gamma-indium monoselenide (R3m), Fe replacing Se (Fe$_{\mathrm{Se}}$) (site 1 of 2), 1/14 substitution
functional: LDA
remark: doubtful: it includes the strain energy of another functional's geometry
ΔE$_{sub}$: 4.16 eV

Cs2ThCl6 (P-3m1), neutral Cl interstitial, 27-atom cell, from the pure elements
functional: r2SCAN
defect formation energy: 1.29 eV